| crystal | symmetry | system | lab value | method | remark | magnetization M [μB per atom] |
|---|---|---|---|---|---|---|
| TiMnTe4 | P-3m1, No. 164 | - | - | rev-vdW-DF2 | - | 0.46 |
| AlVCl6 | R-3 | - | - | PBEsol+SOC | - | 0.25 |
| hexagonal Mn3Ge | P6_3/mmc, No. 194 | +2.4% (0001) biaxial strain, out-of-plane dimension fixed | unstrained Mn3Ge (D0_22, I4/mmm): saturation moment per atom 0.23 μB (298 K, composition Mn3.4Ge) | r2SCAN-L | - | 2.45 |
| VTe2 (vanadium ditelluride) | P-3m1, No. 164 | - | - | mBEEF | doubtful: the cells may be in different spin or electronic states, so their differences needn't come from the stated change | 0.43 |
| Ta2NbVS8 | Pmm2, No. 25 | - | - | r2SCAN+rVV10 | - | 0.29 |
| CaMnCr4Se8 | F-43m, No. 216 | - | - | HISS | - | 1.21 |
| CoGa2Se4 | I-42m, No. 121 | -0.75% (001) biaxial strain | - | HSE06 | - | 0.00 |
| CrPt2Ni2 | C2/m, No. 12 | - | - | r2SCAN | not the ground state | 0.93 |
| HfVS2Se2 | P2/m, No. 10 | - | - | optB86b-vdW | - | 0.18 |
| Ca4Pt2FeNiN2 | I4/mmm, No. 139 | -0.8% (001) biaxial strain | - | r2SCAN+rVV10 | - | 0.23 |
| FeNi2Ag | R-3m, No. 166 | - | - | r2SCAN | - | 1.11 |
| Zr2CrAu | Fm-3m, No. 225 | at the lattice parameters of Zr2MoAu | - | MS-B86bl | - | 0.50 |